Simulation summary

| Crystal | Space group | Case | Method | Remark | Result |
|---|---|---|---|---|---|
| beta-Si3N4 | P63/m | Cr on Si's site | DFT-HSE06 | - | nearest-neighbour Cr–N distance, charge state +1 1.76 Å; off-center displacement of Cr (charge state +1) 0.04 Å; nearest-neighbour Cr–N distance, charge state 0 1.79 Å; off-center displacement of Cr (charge state 0) 0.07 Å; nearest-neighbour Cr–N distance, charge state -1 1.88 Å; off-center displacement of Cr (charge state -1) 0.11 Å |
| wurtzite InN | P6₃mc | interstitial chromium (Crᵢ) | DD-RSH-CAM | this charge state isn't settled | nearest-neighbour Cr–N distance, charge state +3 1.95 Å; nearest-neighbour Cr–N distance, charge state +2 2.06 Å |
| wurtzite AlN | P63mc | interstitial Cr | DD-RSH-CAM | - | nearest-neighbour Cr–N distance, charge state +3 1.94 Å; nearest-neighbour Cr–N distance, charge state +2 2.03 Å; nearest-neighbour Cr–N distance, charge state +1 2.11 Å; nearest-neighbour Cr–N distance, charge state 0 2.14 Å; nearest-neighbour Cr–N distance, charge state -2 1.95 Å |
| Ta3N5 | Cmcm | Cr on Ta's site, on the 8f site with 6 N neighbours at a mean 2.09 Å | DD-RSH-CAM | - | nearest-neighbour Cr–N distance, charge state +1 1.82 Å; off-center displacement of Cr (charge state +1) 0.05 Å; nearest-neighbour Cr–N distance, charge state 0 1.71 Å; off-center displacement of Cr (charge state 0) 0.11 Å; nearest-neighbour Cr–N distance, charge state -1 1.88 Å; off-center displacement of Cr (charge state -1) 0.09 Å |